DFT results

LC-ωPBE-D3(BJ)/SMD//B3LYP-D4 run on reaction in which OH⁻, accompanied by N(CH3)4⁺, splits the Si–N bond of the silicon nitride model fragment Si(NHSiH3)(NH2)2-NHSiH3 in an aqueous medium, associative reaction path, 1 M etchant as a preformed complex, 3 added explicit waters (remark: this method missed its lab check; ωB97M-V's Si-N barriers are far below those from measured etch rates) finished: Δ‡G at 25 °C (greatest increase from the reactants or any preceding local minimum) = 52.5 kJ/mol, log10 of the Eyring rate constant per bond (s⁻¹) at 25 °C and 1 M preassociated etchant = 3.6
DFT-PBEsol run on Si-site Sb at the commensurate tetragonal MoSi2(110)/TiN(111) heterointerface, N-terminated on the TiN side, one solute atom per 0.71 nm², with TiN strained 0.9% and 0.6% to fit a 4:9 surface-cell match at 0.1° rotation (remark: the same calculation in r2SCAN missed its lab check; an idealized interface, with no sites tried inside the TiN; the fracture surfaces are metastable) finished: Δ(2γ_int) per solute atom in the Rice-Wang model, solute on the TiN fracture surface (negative = embrittling) = -0.17 eV
ωB97M-V/C-PCM//B3LYP-D4 run on reaction of F⁻ with Si(NH2)2-NH in ring Si(NH2)2NH(SiH2NH)3 in water, cleaving the Si-N bond (cluster model of silicon nitride), microsolvated by 3 extra waters, 1 mol/L etchant, associative route, not the most favorable path found (remark: this method missed its lab check; ωB97M-V's Si-N barriers are far below those from measured etch rates) finished: Δ‡G at 25 °C (greatest increase from the reactants or any preceding local minimum) = 98.2 kJ/mol
DFT-HSE06 run on β-trisilicon tetranitride, Si–Si defect pair (SiN–SiN), minimum-energy configuration at every charge state (remark: the pair may not be bound; not checked against measurements) finished: ΔV_rel (q = +2, E_F = E_V) = 32.3 Å^3, Ω_rel for q = +2 with E_F at the conduction-band minimum = 36.8 Å^3, formation energy shift per percent of tensile biaxial (001) strain, q = +2, at E_F = E_V = -1339 meV/%, rate of change of formation energy with axial tensile strain, stress applied along [100] only, charge +2, electron chemical potential at the valence band maximum = -386 meV/%